Simulation summary

Within DFT-PBE, KLaZr2O6 [I-42m] (+0.8% biaxial strain in the (001) plane) is found to have a calculated direct band gap of 3.562 eV.
MgZnAl4O8 [Cm] was studied in rigid-ion Morse (force field), where its GH equals 38.18 GPa, its Young's modulus (Voigt–Reuss–Hill average) equals 108.1 GPa, its ν (Hill average) equals 0.416, its aggregate compressional wave velocity VP equals 8.116 km/s, its transverse wave speed cT in a polycrystalline solid equals 3.078 km/s and its Debye characteristic temperature from elastic data equals 489.4 K.
Ti2TaRh6Pt3 [Pmm2] (cell parameters taken from Ti2TaCo6Pt3) was studied in DFT (LDA), where its electronic density of states near the Fermi level (within about 0.4 eV) equals 0.453 states/eV per atom.
Ga2CS [R3m] (+2% [0001] uniaxial strain) was studied in HSE06@PBE, where its calculated VBM–CBM gap equals 1.68 eV.
Within DFT-PBE, PbSrHf2O6 [Pmm2] (remark: doubtful) is found to have a directionally averaged hole effective mass (harmonic mean) of 1.748 m₀.
Within PET-MAD-S 1.6+D3(BJ) (machine-learned potential), rutile MgF2 [P42/mnm] (under biaxial strain of -1% in the (001) plane) is found to have a ΔE vs. the undeformed cell of 1.376 meV per atom and a mean biaxial stress (tension positive) of -2.098 GPa.
NbW2Ga6 [C222] was studied in DFT-PBE (remark: doubtful: it includes the strain energy of another functional's geometry), where its ΔHf equals 0.09 eV/atom.
Y3TlZnP4 [P-43m] (+1.6% biaxial strain in the (001) plane) was studied in DFT-PBE (remark: without LO-TO splitting), where its maximum zone-center phonon frequency (no LO-TO splitting) equals 294 cm-1.
Within DFT-PBE, LuBiAl2O6 [Fm-3m] is found to have a ΔHf of -2.52 eV/atom.
Li3Fe3PdO8 [R-3m] (under biaxial strain of +0.8% in the (0001) plane) was studied in AM05+U, where its highest spin moment of any atom equals 4.274 μB.
Within DFT-HSE06, a two-dimensional crystal of ZrSnSSe3 (remark: doubtful: the step to a band edge, which was taken from another method's bands, may not hold here) is found to have an ionization potential of 6.35 eV.
Within DFT-PBEsol, Li4AgF5 [C2/m] (under biaxial strain of -0.75% in the (001) plane) is found to have a maximum first-shell Li–neighbour separation r_max of 2.110 angstrom and a strain component in the direction normal to (001) of 0.785 %.
Within DFT-PBE, spinel MgIn2Se4 is found to have a ΔHf of -0.72 eV/atom.
Within PBE+D3(BJ), Sr2NCl [R-3m] (under biaxial strain of +1% in the (0001) plane) is found to have a calculated VBM–CBM gap of 1.87 eV.
HfZrNbN3 [Imm2] was studied in DFT-PBE, where its electronic density of states near the Fermi level (within about 0.2 eV) equals 0.330 states/eV per atom.
NaCl-type BaTe was studied in DFT-r2SCAN, where its melting temperature equals 2106 K. In experiments on it, the melting point is 1527 °C.